Simulation summary

amorphous InGaZnO4 of low density (4.75 g/cm³), Zn atom (neighbours O at 1.87, 1.95 and 1.97 Å; nearest metal In at 2.98 Å; 2.03 Å from the defect) at an O vacancy (charge +1; the missing O was bonded to 1 In, 1 Ga and 1 Zn; nearest metals In at 1.8 Å, Zn at 2.0 Å, Ga at 2.8 Å, In at 3.6 Å and Zn at 4.0 Å) | r²SCAN (remark: a learned potential made the glass; this form is never the stable one in HSE06) | s contribution to the local spin moment in the PAW sphere 0.008 electrons | p component of the local spin magnetization in the PAW sphere 0.024 electrons | net spin of d character in the atom's projector augmented-wave sphere 0.016 electrons
amorphous InGaZnO_x (In/Ga/Zn molar ratio 5/1/6), In atom (neighbours O at 2.06, 2.08, 2.11 and 2.22 Å; H at 2.09 Å; nearest metal Zn at 3.06 Å; 2.09 Å from the defect) at interstitial H (charge 0; as H on metal; nearest metals Zn at 1.8 Å, Zn at 1.8 Å, In at 2.1 Å, Zn at 2.9 Å and In at 3.5 Å) | LAK on r2SCAN geometries (remark: a learned potential made the glass; the structure isn't a minimum in HSE06; this form is never the stable one in HSE06) | s contribution to the local spin moment in the PAW sphere -0.004 electrons | p component of the local spin magnetization in the PAW sphere -0.002 electrons | net spin of d character in the atom's projector augmented-wave sphere 0.009 electrons
amorphous InGaZnO_x (In/Ga/Zn molar ratio 1/3/2), Ga atom (neighbours O at 1.87, 1.87, 1.92, 2.02 and 2.21 Å; nearest metal Zn at 2.91 Å; 2.2 Å from the defect) at interstitial H (charge 0; as H on metal; nearest metals Zn at 1.9 Å, In at 2.2 Å, Ga at 2.2 Å, Ga at 3.1 Å and Ga at 3.3 Å) | LAK on r2SCAN geometries (remark: a learned potential made the glass; the structure isn't a minimum in HSE06; this form is never the stable one in HSE06) | s contribution to the local spin moment in the PAW sphere -0.007 electrons | p component of the local spin magnetization in the PAW sphere -0.008 electrons | net spin of d character in the atom's projector augmented-wave sphere 0.001 electrons
amorphous oxide of Ga and Zn in the atomic ratio 5:1, Ga atom (neighbours O at 1.85, 1.87, 1.93 and 1.96 Å; nearest metal Ga at 2.85 Å; 2.28 Å from the defect) at an O vacancy holding one H (charge 0; as H on metal; the missing O was bonded to 3 Ga; nearest metals Ga at 1.7 Å, Ga at 2.2 Å, Ga at 2.3 Å, Zn at 3.2 Å and Ga at 3.5 Å) | r²SCAN (remark: a learned potential made the glass; this form is never the stable one in HSE06) | s contribution to the local spin moment in the PAW sphere 0.015 electrons | p component of the local spin magnetization in the PAW sphere 0.023 electrons | net spin of d character in the atom's projector augmented-wave sphere 0.012 electrons
amorphous-phase Ga2O3, O atom (neighbours Ga at 1.84 Å (which has 4 O), Ga at 1.95 Å (4 O), Ga at 2.06 Å (5 O); 3.09 Å from the defect) at an O vacancy holding one H (charge 0; as H on metal; the missing O was bonded to 3 Ga; nearest metals Ga at 1.6 Å, Ga at 2.0 Å, Ga at 2.1 Å, Ga at 3.3 Å and Ga at 3.4 Å) | LAK on r2SCAN geometries (remark: a learned potential made the glass; this form is never the stable one in HSE06) | s contribution to the local spin moment in the PAW sphere 0.006 electrons | p component of the local spin magnetization in the PAW sphere 0.040 electrons
amorphous InGaZnO_x (In/Ga/Zn molar ratio 1/1/2), O atom (neighbours Ga at 1.87 Å (which has 4 O), Zn at 1.99 Å (4 O), In at 2.09 Å (4 O), Zn at 2.28 Å (5 O); 3.78 Å from the defect) at an O vacancy holding one H (charge 0; as H on metal; the missing O was bonded to 2 In and 2 Zn; nearest metals In at 1.9 Å, Zn at 2.0 Å, Zn at 2.2 Å, In at 2.7 Å and Zn at 3.5 Å) | HSE06 on r2SCAN geometries (remark: a learned potential made the glass; this form is never the stable one in HSE06) | s contribution to the local spin moment in the PAW sphere 0.005 electrons | p component of the local spin magnetization in the PAW sphere 0.048 electrons
amorphous In-Ga-Zn oxide (In:Ga:Zn = 1:2:1), In atom (neighbours O at 2.03, 2.13, 2.13 and 2.22 Å; nearest metal Ga at 2.93 Å; 2.25 Å from the defect) at an O vacancy (charge +1; the missing O was bonded to 2 In and 1 Ga; nearest metals Ga at 1.9 Å, In at 2.2 Å, In at 2.3 Å, Zn at 2.9 Å and In at 3.7 Å) | LAK on r2SCAN geometries (remark: a learned potential made the glass; this form is never the stable one in HSE06) | s contribution to the local spin moment in the PAW sphere 0.015 electrons | p component of the local spin magnetization in the PAW sphere 0.015 electrons | net spin of d character in the atom's projector augmented-wave sphere 0.006 electrons
amorphous oxide of Ga and Zn in the atomic ratio 1:1, Zn atom (neighbours O at 1.91, 1.96 and 1.97 Å; nearest metal Zn at 2.85 Å; 2.38 Å from the defect) at an O vacancy holding one H (charge 0; as H on metal; the missing O was bonded to 1 Ga and 3 Zn; nearest metals Ga at 1.9 Å, Zn at 2.4 Å, Zn at 2.6 Å, Ga at 2.8 Å and Zn at 2.9 Å) | HSE06 on r2SCAN geometries (remark: a learned potential made the glass; this form is never the stable one in HSE06) | s contribution to the local spin moment in the PAW sphere 0.034 electrons | p component of the local spin magnetization in the PAW sphere 0.040 electrons | net spin of d character in the atom's projector augmented-wave sphere 0.008 electrons
amorphous oxide of Ga and Zn in the atomic ratio 1:5, O atom (neighbours Ga at 1.84 Å (which has 3 O), Ga at 1.85 Å (4 O), Zn at 1.99 Å (4 O), Zn at 2.47 Å (5 O); 2.96 Å from the defect) at an O vacancy (charge +1; the missing O was bonded to 2 Ga and 1 Zn; nearest metals Ga at 1.6 Å, Ga at 1.9 Å, Zn at 2.2 Å, Zn at 3.0 Å and Zn at 3.4 Å) | LAK on r2SCAN geometries (remark: a learned potential made the glass; the structure isn't a minimum in HSE06; this form is never the stable one in HSE06) | s contribution to the local spin moment in the PAW sphere 0.003 electrons | p component of the local spin magnetization in the PAW sphere 0.053 electrons